At the r2SCAN+D3(BJ) level, NbS4Ta5 (Cmmm, orthorhombic) shows a mean distance from Ta to its 8 nearest neighbours of 2.717 Å.